Calculated properties

| Crystal | Symmetry | Case | Functional | Result |
|---|---|---|---|---|
| 2H-WTe$_{2}$ | - | pressurized to 2 GPa | LAK | calculated lowest direct bandgap 1.171 eV |
| wolframite-type TaGaO$_{4}$ | - | under biaxial strain of -1% in the (010) plane | DD-RSH-CAM | calculated lowest direct bandgap 6.738 eV |
| UBa$_{2}$Na$_{2}$O$_{2}$S$_{4}$ | No. 2 | uniaxial strain ε = +2.4% along [001] | HSE06 hybrid DFT | calculated lowest direct bandgap 2.753 eV; m$_{h}$* (harmonic average over directions) 1.635 m_0 |
| S | No. 58 | - | r2SCAN+D3(BJ) | calculated lowest direct bandgap 2.553 eV |
| scheelite-type WBaO$_{4}$ | No. 88 | uniaxial strain ε = -1.2% along [001] | GW (G₀W₀@r2SCAN) | calculated lowest direct bandgap 7.250 eV |
| PbGe$_{2}$H$_{6}$ | No. 12 | - | HSE06 hybrid DFT | calculated lowest direct bandgap 0.996 eV |
| ordered Cd$_{0.2}$Mg$_{0.8}$S$_{0.4}$Se$_{0.6}$ | No. 44 | - | DFT-LDA | calculated lowest direct bandgap 1.931 eV |
| AuCuBrI | P3m1 | - | GW (G₀W₀@HSE06) | calculated lowest direct bandgap 1.379 eV |